crystal  case  functional  remark  result
reaction Si(CH3)3(N(C(CH3)(NCH(CH3)2))(CH(CH3)2))* → Si(CH3)2(N(C(CH3)(NCH(CH3)2))(CH(CH3)2))* + CH3* on Cu(111)  -  harmonic transition-state theory on rev-vdW-DF2  this method missed its lab check on barriers; the surface itself rearranges  200 °C forward rate constant, log10(k/s⁻¹) -11.4; 300 °C forward rate constant, log10(k/s⁻¹) -7.5; 400 °C forward rate constant, log10(k/s⁻¹) -4.8; lg(k$_{rev}$/s⁻¹) at 300 °C, site-normalised, unit coverages -3.9; log10 of the reactive sticking coefficient at 300 °C -18.2
acac* + NH$_3$* → Hacac* + NH$_2$* on Mo(110)  Hacac: acetylacetone (enol), acac: acetylacetonate  harmonic transition-state theory on r2SCAN+rVV10//rev-vdW-DF2  the same calculation in rev-vdW-DF2 missed its lab check on barriers; the barrier may be too low, as DFT didn't follow the whole path  log10 of the forward reaction rate per site in s⁻¹ at unit coverages and 200 °C 1.4; log10 of the forward reaction rate per site in s⁻¹ at unit coverages and 300 °C 3.2; log10 of the forward reaction rate per site in s⁻¹ at unit coverages and 400 °C 4.4; lg(k$_{rev}$/s⁻¹) at 300 °C, site-normalised, unit coverages 7.7
the reaction MoBr3* → MoBr2* + Br* on Si-terminated tetragonal MoSi2(112)  -  harmonic transition-state theory on r2SCAN+rVV10//rev-vdW-DF2  the same calculation in rev-vdW-DF2 missed its lab check on barriers  200 °C forward rate constant, log10(k/s⁻¹) 11.5; 300 °C forward rate constant, log10(k/s⁻¹) 11.6; 400 °C forward rate constant, log10(k/s⁻¹) 11.7; lg(k$_{rev}$/s⁻¹) at 300 °C, site-normalised, unit coverages 7.2
reaction Ti(N(CH3)2)2Cl* + Al(CH3)2Cl2* → Ti(N(CH3)2)2(CH3)Cl* + Al(CH3)Cl2* on Al-terminated Al3Ti(110)  -  harmonic transition-state theory on optB88-vdW//rev-vdW-DF2  the same calculation in rev-vdW-DF2 missed its lab check on barriers; only an estimate, as no saddle converged  log10 of the forward reaction rate per site in s⁻¹ at unit coverages and 200 °C -3.7; log10 of the forward reaction rate per site in s⁻¹ at unit coverages and 300 °C -1.1; log10 of the forward reaction rate per site in s⁻¹ at unit coverages and 400 °C 0.8; lg(k$_{rev}$/s⁻¹) at 300 °C, site-normalised, unit coverages 0.7
the reaction H2O* → OH* + H* on Ir(111)  -  harmonic transition-state theory on optB88-vdW//rev-vdW-DF2  the same calculation in rev-vdW-DF2 missed its lab check on barriers  200 °C forward rate constant, log10(k/s⁻¹) 5.0; 300 °C forward rate constant, log10(k/s⁻¹) 6.2; 400 °C forward rate constant, log10(k/s⁻¹) 7.1; lg(k$_{rev}$/s⁻¹) at 300 °C, site-normalised, unit coverages 8.5; log10 of the reactive sticking coefficient at 300 °C -4.7
*AlF$_2$ → *AlF + *F on the Al/Ni-terminated NiAl(110) facet  -  harmonic transition-state theory on RPBE//rev-vdW-DF2  -  200 °C forward rate constant, log10(k/s⁻¹) 5.2; 300 °C forward rate constant, log10(k/s⁻¹) 6.6; 400 °C forward rate constant, log10(k/s⁻¹) 7.6; lg(k$_{rev}$/s⁻¹) at 300 °C, site-normalised, unit coverages 12.1
the reaction CH3CH2CH2C* → CH3CH2CHC* + H* on Al-terminated θ-CuAl2(001)  -  harmonic transition-state theory on RPBE//rev-vdW-DF2  the surface itself rearranges  200 °C forward rate constant, log10(k/s⁻¹) 1.5; 300 °C forward rate constant, log10(k/s⁻¹) 3.5; 400 °C forward rate constant, log10(k/s⁻¹) 5.0; lg(k$_{rev}$/s⁻¹) at 300 °C, site-normalised, unit coverages 7.7
CH$_3$CH$_2$CH$_2$_ads → CH$_3$CH$_2$CH_ads + H_ads step on the Ru/Si-terminated surface of CsCl-type RuSi(110)  -  harmonic transition-state theory on rev-vdW-DF2  this method missed its lab check on barriers  200 °C forward rate constant, log10(k/s⁻¹) 6.5; 300 °C forward rate constant, log10(k/s⁻¹) 7.6; 400 °C forward rate constant, log10(k/s⁻¹) 8.4; lg(k$_{rev}$/s⁻¹) at 300 °C, site-normalised, unit coverages 9.6
I loss from SiI$_3$N(CH$_3$)$_2$* to give SiI$_2$N(CH$_3$)$_2$* and I* on Si-terminated C49-TiSi$_2$(021) (a axis shortest, b axis longest)  -  harmonic transition-state theory on optB88-vdW//rev-vdW-DF2  the same calculation in rev-vdW-DF2 missed its lab check on barriers  200 °C forward rate constant, log10(k/s⁻¹) 10.6; 300 °C forward rate constant, log10(k/s⁻¹) 11.1; 400 °C forward rate constant, log10(k/s⁻¹) 11.5; lg(k$_{rev}$/s⁻¹) at 300 °C, site-normalised, unit coverages -1.0; log10 of the reactive sticking coefficient at 300 °C -0.1
dissociation of SiIOCH(CH$_2$N(CH$_3$)$_2$)(CH$_3$)* into SiOCH(CH$_2$N(CH$_3$)$_2$)(CH$_3$)* and I* on Ni/Si-terminated NiSi(111)  -  harmonic transition-state theory on optB88-vdW//rev-vdW-DF2  the same calculation in rev-vdW-DF2 missed its lab check on barriers  200 °C forward rate constant, log10(k/s⁻¹) 11.9; 300 °C forward rate constant, log10(k/s⁻¹) 12.0; 400 °C forward rate constant, log10(k/s⁻¹) 12.1; lg(k$_{rev}$/s⁻¹) at 300 °C, site-normalised, unit coverages 3.4
reaction Ti(NH3)CpCl3* → TiCpCl3* + NH3* on N/Ti-terminated TiN(100)  -  harmonic transition-state theory on r2SCAN+rVV10//rev-vdW-DF2  the same calculation in rev-vdW-DF2 missed its lab check on barriers  200 °C forward rate constant, log10(k/s⁻¹) 10.3; 300 °C forward rate constant, log10(k/s⁻¹) 10.8; 400 °C forward rate constant, log10(k/s⁻¹) 11.1; lg(k$_{rev}$/s⁻¹) at 300 °C, site-normalised, unit coverages 10.0
surface reaction CH$_2$CHCH$_2$O_ads → CH$_2$CHCHO_ads + H_ads on single-crystal Ru(0001)  -  harmonic transition-state theory on optB88-vdW//rev-vdW-DF2  the same calculation in rev-vdW-DF2 missed its lab check on barriers  200 °C forward rate constant, log10(k/s⁻¹) 9.3; 300 °C forward rate constant, log10(k/s⁻¹) 10.0; 400 °C forward rate constant, log10(k/s⁻¹) 10.5; lg(k$_{rev}$/s⁻¹) at 300 °C, site-normalised, unit coverages 5.2
SiF$_3$CH$_3$* → CH$_3$* + SiF$_3$* on W(110)  -  harmonic transition-state theory on r2SCAN+rVV10//rev-vdW-DF2  the same calculation in rev-vdW-DF2 missed its lab check on barriers; DFT didn't follow the whole path  200 °C forward rate constant, log10(k/s⁻¹) 7.2; 300 °C forward rate constant, log10(k/s⁻¹) 7.8; 400 °C forward rate constant, log10(k/s⁻¹) 8.2; lg(k$_{rev}$/s⁻¹) at 300 °C, site-normalised, unit coverages -3.2; log10 of the reactive sticking coefficient at 300 °C -4.1
Ta(CH$_3$O)$_3$N(a) → Ta(CH$_3$O)$_3$(a) + N(a) step on an ε-TaN(10-11) slab terminated by N  -  harmonic transition-state theory on r2SCAN+rVV10//rev-vdW-DF2  the same calculation in rev-vdW-DF2 missed its lab check on barriers; the saddle is mainly another motion than the bond's breaking  200 °C forward rate constant, log10(k/s⁻¹) -9.0; 300 °C forward rate constant, log10(k/s⁻¹) -5.2; 400 °C forward rate constant, log10(k/s⁻¹) -2.6; lg(k$_{rev}$/s⁻¹) at 300 °C, site-normalised, unit coverages 2.7
AlH(N(CH$_3$)$_3$)* decomposition to AlH* and N(CH$_3$)$_3$* on the aluminum-terminated (100) surface of RuAl  -  harmonic transition-state theory on RPBE//rev-vdW-DF2  no saddle was found on the path  200 °C forward rate constant, log10(k/s⁻¹) 12.4; 300 °C forward rate constant, log10(k/s⁻¹) 12.8; 400 °C forward rate constant, log10(k/s⁻¹) 13.1; lg(k$_{rev}$/s⁻¹) at 300 °C, site-normalised, unit coverages 10.9
C$_2$H$_5$* → CH$_3$* + CH$_2$* on the Al-terminated γ-TiAl (110) surface  -  harmonic transition-state theory on rev-vdW-DF2  this method missed its lab check on barriers  200 °C forward rate constant, log10(k/s⁻¹) 0.8; 300 °C forward rate constant, log10(k/s⁻¹) 2.8; 400 °C forward rate constant, log10(k/s⁻¹) 4.3